Calculated properties

Formula & System & Functional & Remark & Result \\
\hline
amorphous MoO3 with 4.1 OH per nm² (a model of molybdenum's native oxide) & MoO2Cl2 adsorbed on a full inhibitor layer of butylphosphonic acid (bound by BuPO3H2 + OH* → PC4H10O3* + H2O; 3.4 per nm²), less one molecule per cell,, 1.46 nm² cell & r2SCAN+rVV10 & one patch of a glass that a learned potential made; the reference layer relaxed to a lower form & closest approach of the molecule's Mo to any inhibitor O atom 2.35 Å; z(Mo, precursor) − z(top heavy atom, undisturbed layer) -1.6 Å; Bader charge of the adsorbate -0.08 e \\
a-SiO$_2$ with an OH site density of 4.1 sites/nm² & MoF6 adsorbed on a full inhibitor layer of acetic acid (bound by AcOH + OH* → C2H3O2* + H2O; 3.4 per nm²), 1.45 nm² cell & r2SCAN+rVV10 & one patch of a glass that a learned potential made; the slab has a lower form & closest approach of the molecule's Mo to any inhibitor O atom 2.27 Å; z(Mo, precursor) − z(top heavy atom, undisturbed layer) -0.5 Å; Bader charge of the adsorbate -0.16 e \\
a-HfO$_2$ with an OH site density of 6.7 sites/nm² & MoCl5 adsorbed on a full inhibitor layer of butylphosphonic acid (bound by BuPO3H2 + OH* → PC4H10O3* + H2O; 3.3 per nm²), less one molecule per cell,, 1.19 nm² cell & r2SCAN+rVV10 & one patch of a glass that a learned potential made & closest approach of the molecule's Mo to any inhibitor O atom 2.11 Å; z(Mo, precursor) − z(top heavy atom, undisturbed layer) -1.0 Å; Bader charge of the adsorbate -0.18 e \\
clean molybdenum (110) surface & MoO2Cl2 adsorbed on a full inhibitor layer of acetic acid (bound by AcOH → C2H3O* + O* + ½ H2; 3.9 per nm²), 1.54 nm² cell & r2SCAN+rVV10 & - & closest approach of the molecule's Mo to any inhibitor O atom 2.11 Å; shortest distance from the molecule's O to the surface's Mo 2.07 Å; z(Mo, precursor) − z(top heavy atom, undisturbed layer) -0.4 Å; Bader charge of the adsorbate -0.82 e \\
a-Al$_2$O$_3$ with an OH site density of 7.2 sites/nm² & MoF6 adsorbed on a full inhibitor layer of acetic acid (bound by AcOH + OH* → C2H3O2* + H2O; 5.4 per nm²), 1.11 nm² cell & r2SCAN+rVV10 & one patch of a glass that a learned potential made; the reference layer relaxed to a lower form; the slab has a lower form & closest approach of the molecule's Mo to any inhibitor O atom 2.20 Å; z(Mo, precursor) − z(top heavy atom, undisturbed layer) -0.8 Å; Bader charge of the adsorbate -0.25 e \\
a-WO$_3$ surface (4.1 OH nm⁻²) representing the native oxide of tungsten & MoO2Cl2 adsorbed on a full inhibitor layer of acetic acid (bound by AcOH + OH* → C2H3O2* + H2O; 3.4 per nm²), less one molecule per cell,, 1.46 nm² cell & r2SCAN+rVV10 & one patch of a glass that a learned potential made & closest approach of the molecule's Mo to any inhibitor O atom 2.27 Å; z(Mo, precursor) − z(top heavy atom, undisturbed layer) 0.0 Å; Bader charge of the adsorbate -0.09 e \\
a-Ta$_2$O$_5$ with an OH site density of 4.7 sites/nm² & MoO2Cl2 adsorbed on a full inhibitor layer of ethanol (bound by EtOH + OH* → C2H5O* + H2O; 4.7 per nm²), less one molecule per cell,, 1.27 nm² cell & r2SCAN+rVV10 & one patch of a glass that a learned potential made; the slab has a lower form & closest approach of the molecule's Mo to any inhibitor O atom 2.19 Å; shortest distance from the molecule's O to the surface's Ta 2.25 Å; shortest distance from the molecule's Mo to the surface's O 2.15 Å; z(Mo, precursor) − z(top heavy atom, undisturbed layer) -1.4 Å; Bader charge of the adsorbate -0.22 e \\